First-principles data

HSE06@PBE predicts that bismuth selenide chloride (BiSeCl) (Pnma, #62) has a calculated band gap of 2.33 eV.